Calculated properties

crystal	symmetry	system	functional	remark	result
amorphous SiO$_{2}$ surface at a coverage of 4.1 OH per nm²	-	N atom (in C11H24HfN3; bonded to H, 2 C and Hf; donating an H bond to O) of reacted HfCp(NMe2)3 (turned into C11H24HfN3 (with H from the slab, on O)), coverage 0.69 × 10¹⁴ cm⁻²	r2SCAN ΔSCF on r2SCAN+rVV10 geometries	not checked against measurements; one small patch, and a learned potential made the glass; the surface is metastable, as it has a lower form; other products may be lower	core-level N 1s binding-energy shift (relative to N bonded to 2 C and Hf in gaseous HfCp(NMe2)3) 2.34 eV; initial-state part of the N 1s shift (relative to N bonded to 2 C and Hf in gaseous HfCp(NMe2)3) 2.43 eV; final-state (screening) part of the N 1s shift (relative to N bonded to 2 C and Hf in gaseous HfCp(NMe2)3) -0.09 eV
monoclinic hafnia	P2$_{1}$/c	nitrogen interstitial ($\mathrm{N_{i}}$), charge -1, on the O site with 3 Hf at 2.04 to 2.14 Å, atom: N with 1 O at 1.51 Å and 3 Hf at 2.09 to 2.15 Å, part of the defect	HSE06 ΔSCF on r2SCAN geometries	such values missed their lab check	core-level N 1s binding-energy shift (relative to N on O's site at charge -1) 2.06 eV
bare monoclinic ZrO2(-111)	-	N atom (in C2H6N; bonded to 2 C, and to Zr of the surface) of the adsorbed product of the step Hf(NMe2)4 → Hf(NMe2)3* + NMe2*, coverage 0.75 per nm²	r2SCAN ΔSCF on r2SCAN+rVV10 geometries	not checked against measurements; the product may have lower forms	core-level N 1s binding-energy shift (relative to N bonded to 2 C and Hf in gaseous Hf(NMe2)4) -1.01 eV; initial-state part of the N 1s shift (relative to N bonded to 2 C and Hf in gaseous Hf(NMe2)4) 0.25 eV; final-state (screening) part of the N 1s shift (relative to N bonded to 2 C and Hf in gaseous Hf(NMe2)4) -1.26 eV
h-boron nitride	P6$_{3}$/mmc	magnesium at the boron position ($\mathrm{Mg_{B}}$), at the measured lattice, charge -1, atom: N with 3 B at 1.47 Å and 1 Mg at 2.23 Å, 2.2 Å from the defect	HSE06 ΔSCF on r2SCAN geometries	such values missed their lab check	core-level N 1s binding-energy shift (relative to the perfect crystal) 0.35 eV
bare Ru(0001)	-	N atom (bonded to 2 C and Mo) of intact adsorbed Mo(NMe2)4, coverage 0.99 per nm²	PBEsol ΔSCF on r2SCAN+rVV10 geometries	not checked against measurements; the hole is probably overscreened in this small cell; a charge-transfer final state, so the main line may lie higher	core-level N 1s binding-energy shift (relative to N bonded to 2 C and Mo in gaseous Mo(NMe2)4, after adding the adsorbate-free surface's work function) -0.13 eV
amorphous Al$_{2}$O$_{3}$ surface at a coverage of 7.2 OH per nm²	-	N atom (in C10H31N5Ta; bonded to 2 C and Ta; one of 4 alike) of reacted Ta(NMe2)5 (turned into C10H31N5Ta (with H from the slab, on O)), coverage 0.45 × 10¹⁴ cm⁻²	HSE06 ΔSCF on r2SCAN+rVV10 geometries	not checked against measurements; one small patch, and a learned potential made the glass; the surface is metastable, as it has a lower form; other products may be lower	core-level N 1s binding-energy shift (relative to N bonded to 2 C and Ta in gaseous Ta(NMe2)5, the mean over its unlike such atoms) 0.04 eV
β-silicon nitride	-	hafnium at the silicon position ($\mathrm{Hf_{Si}}$), charge 0, atom: N with 2 Si at 1.69 Å and 1 Hf at 1.99 Å, 2.0 Å from the defect	PBEsol ΔSCF on r2SCAN geometries	such values missed their lab check	core-level N 1s binding-energy shift (relative to the same site in the perfect crystal) -0.81 eV; core-level N 1s binding-energy shift (relative to the mean over N's sites in the perfect crystal) -0.71 eV
wurtzite AlN	P63mc	interstitial N next to interstitial N, charge -2, atom: N with 1 N at 1.52 Å and 4 Al at 1.77 to 2.11 Å, part of the defect	HSE06 ΔSCF on r2SCAN geometries	such values missed their lab check	core-level N 1s binding-energy shift (relative to the perfect crystal) -1.16 eV
bare GaN(10-10)	-	N atom (in C2H6N; bonded to 2 C, and to Ga of the surface) of the adsorbed product of the step SiMe3(NMe2) → SiMe3* + NMe2*, coverage 1.01 per nm²	r2SCAN ΔSCF on r2SCAN+rVV10 geometries	not checked against measurements; the product may have lower forms	core-level N 1s binding-energy shift (relative to N bonded to 2 C and Si in gaseous SiMe3(NMe2)) -1.47 eV; initial-state part of the N 1s shift (relative to N bonded to 2 C and Si in gaseous SiMe3(NMe2)) 0.18 eV; final-state (screening) part of the N 1s shift (relative to N bonded to 2 C and Si in gaseous SiMe3(NMe2)) -1.65 eV
clean amorphous InGaZnO$_{4}$ surface	-	N atom (bonded to 2 C and Zr) of intact adsorbed Zr(NMe2)4, coverage 0.86 × 10¹⁴ cm⁻²	HSE06 ΔSCF on r2SCAN+rVV10 geometries	not checked against measurements; one small patch, and a learned potential made the glass; partly dissociated, with a bond stretched by over 18%	core-level N 1s binding-energy shift (relative to N bonded to 2 C and Zr in gaseous Zr(NMe2)4) 0.86 eV
hydroxylated β-Ga$_{2}$O$_{3}$(010) at a terminal OH coverage of 5.8 nm⁻² and a bridging OH coverage of 5.8 nm⁻²	-	N atom (in C6H18HfN3; bonded to 2 C and Hf; one of 2 alike) of the adsorbed product of the step O-H* + Hf(NMe2)4 → O-Hf(NMe2)3* + HNMe2, coverage 0.73 × 10¹⁴ cm⁻²	PBEsol ΔSCF on r2SCAN+rVV10 geometries	not checked against measurements; the product may have lower forms	core-level N 1s binding-energy shift (relative to N bonded to 2 C and Hf in gaseous Hf(NMe2)4) -0.92 eV
diamond cubic Si	Fd-3m	N on Si's site next to Se on Si's site, charge +1, atom: N with 3 Si at 1.83 to 1.84 Å, part of the defect	r2SCAN ΔSCF	such values missed their lab check; one k-point can split like atoms by about 0.3 eV	core-level N 1s binding-energy shift (relative to N on Si's site at charge -1) 0.78 eV; initial-state part of the N 1s shift (relative to N on Si's site at charge -1) 0.63 eV; final-state (screening) part of the N 1s shift (relative to N on Si's site at charge -1) 0.15 eV
pristine Mo(110)	-	N atom (bonded to 2 C, and to 2 Mo of the surface) of intact adsorbed imidazole, coverage 0.89 × 10¹⁴ cm⁻²	r2SCAN ΔSCF on r2SCAN+rVV10 geometries	not checked against measurements	core-level N 1s binding-energy shift (relative to N bonded to 2 C in gaseous imidazole, after adding the adsorbate-free surface's work function) -1.29 eV; initial-state part of the N 1s shift (relative to N bonded to 2 C in gaseous imidazole, after adding the adsorbate-free surface's work function) 2.45 eV; final-state (screening) part of the N 1s shift (relative to N bonded to 2 C in gaseous imidazole, after adding the adsorbate-free surface's work function) -3.74 eV
SiO$_{2}$ on polar GaN surfaces	-	N atom (bonded to 4 Ga at 1.91 to 2.08 Å; 2.3 Å from the defect's centre; 3.3 Å into the GaN from the interface at the N face (000-1) of GaN) at interstitial H (charge -1; 2.0 Å into the GaN from the interface at the N face (000-1) of GaN) in a stack	HSE06 ΔSCF	atoms' shifts narrowly missed their lab check; one small model of the interface	core-level N 1s binding-energy shift (relative to the mean line inside the GaN without the defect) -0.69 eV
diamond-cubic Ge	Fd-3m	N on Ge's site next to a vacancy of Ge, at the measured lattice, charge -3, atom: N with 3 Ge at 1.95 to 1.96 Å, part of the defect	HSE06 ΔSCF on r2SCAN geometries	such values missed their lab check; one k-point can split like atoms by about 0.3 eV	core-level N 1s binding-energy shift (relative to N on Ge's site at charge -1) -0.01 eV
clean C54 TiSi$_{2}$(001) surface	-	N atom (in H7NSi3; bonded to 3 Si, and to Ti of the surface) of reacted trisilylamine (split into H8NSi3 (on Si and Ti) and H (on Si and Ti)), coverage 0.64 × 10¹⁴ cm⁻²	RPBE ΔSCF on r2SCAN+rVV10 geometries	not checked against measurements; the thin slab distorts; the surface is metastable, as it has a lower form; other products may be lower	core-level N 1s binding-energy shift (relative to N bonded to 3 Si in gaseous SiH3(NSi2H6), after adding the adsorbate-free surface's work function) -2.43 eV